Computed values

formula & symmetry & system & functional & result \\
\hline
PbMg3Cd8Te12 & P1 & - & HSEsol & formation energy per atom -0.61 eV per atom \\
Y2Ge2O7 & C2/m & - & DFT (r2SCAN) & density 4.64 g/cc; formation energy ΔE$_{cp}$ relative to the most competing phases 32 meV atom⁻¹; cohesive energy per atom 6.06 eV per atom \\
cubic ordered ZnSe$_{0.75}$S$_{0.25}$ & P$\bar{4}$3m & - & hybrid DFT (HSE06) & calculated smallest direct gap 2.64 eV \\
(101)-oriented tetragonal AgHg$_{2}$GaS$_{4}$ surface & I$\bar{4}$2m & - & r2SCAN+rVV10 & specific surface energy 0.42 J/m2 \\
rhombohedral Y$_{2}$Rh$_{3}$Ga & R$\bar{3}$m & - & DFT (r2SCAN) & elongation of the equilibrium crystal habit 1.03; equilibrium morphology flatness 1; fractional area of the dominant set of symmetry-equivalent faces on the Wulff polyhedron 18 %; weighted surface energy γ̄ (Wulff shape) 1.635 J/m2; formation energy of a 5-nanometer particle -0.683 eV per atom; degree of sphericity of the equilibrium crystal habit 0.98 \\
orthorhombic Na$_{5}$YO$_{4}$ & Pbca & - & HSEsol & cell volume per atom 15.4 Å^3/atom \\
C2H2N6 & P21/c & O on N's site & the study of a defect in HSE06 (on r2SCAN+rVV10's structures) & E$_{A}$ − E$_{VBM}$ of the defect (HSE06) 3.76 eV; HSE06 trap depth of the deepest defect level, relative to the nearest band edge 1.52 eV; HSE06 donor transition level of the dopant below the conduction-band minimum 2.94 eV \\
monoclinic ScZr$_{2}$Ni$_{2}$ & C2/m & - & DFT (r2SCAN) & elongation of the equilibrium crystal habit 1.03; equilibrium morphology flatness 1.187; fractional area of the dominant set of symmetry-equivalent faces on the Wulff polyhedron 23 %; weighted surface energy γ̄ (Wulff shape) 1.64 J/m2; formation energy of a 5-nanometer particle -0.120 eV per atom; degree of sphericity of the equilibrium crystal habit 0.93 \\
monoclinic Ag$_{2}$CdSiSeS$_{3}$ & Cm & - & DFT (r2SCAN) & density 4.79 g/cc; formation energy ΔE$_{cp}$ relative to the most competing phases 25 meV atom⁻¹; cohesive energy per atom 3.39 eV per atom \\
Ruddlesden-Popper strontium orthotitanate & I4/mmm & Ag$_{\mathrm{Sr}}$ & the study of a defect (r2SCAN, against HSE06's band edges) & E$_{form}$ (mid-gap Fermi level, growth conditions favoring the defect) 1.62 eV; mid-gap defect formation energy minimised over sites and allowed chemical potentials 1.62 eV \\
TiCu2 & Cmcm & interstitial H & DFT (r2SCAN) & binding energy (BE) of one additional H atom -0.20 eV; change in cell volume induced by one extra hydrogen atom 3.2 Å³; change in total cell magnetisation on addition of one hydrogen atom 0.35 Bohr magnetons \\
double perovskite calcium orthotellurate & - & - & DD-r2SCANH with spin-orbit coupling & calculated electronic band gap 7.02 eV \\